First-principles data

With r2SCAN, we obtain for cubic TaSrO3 a modulus of rigidity of 88 GPa and an E of 231 GPa.
With r²SCAN+rVV10, we obtain for arsenic triselenide (C2/m, monoclinic) a modulus of rigidity of 20 GPa and an E of 49 GPa. In the lab, As2Se3 (amorphous) shows a shear modulus of 7 GPa. In the lab, As2Se3 (amorphous, glass) shows a Young's modulus of 18.3 GPa.
Calculations on antiperovskite Ca3PbO (Pm-3m) with r2SCAN yield a modulus of rigidity of 50 GPa and an E of 117 GPa.
Calculations on In2Sc3NaSe6 (Cmcm, orthorhombic) with r2SCAN yield a modulus of rigidity of 26 GPa and an E of 65 GPa.
With r²SCAN+U, we obtain for MoLaO5 (P-1, triclinic) a modulus of rigidity of 26 GPa and an E of 69 GPa.
With r2SCAN, we obtain for Se4O7 (P2_1, monoclinic) a modulus of rigidity of 12 GPa and an E of 29 GPa.
Calculations on Nb4YSe8 (P6_3/mmc, hexagonal) with r²SCAN+rVV10 yield a modulus of rigidity of 42 GPa and an E of 104 GPa.
Calculations on BBO (R-3, rhombohedral) with r²SCAN+rVV10 yield a modulus of rigidity of 16 GPa and an E of 44 GPa. Experimentally, BaB2O4 (β, R3) has a shear modulus of 11 GPa and a Young's modulus of 30 GPa.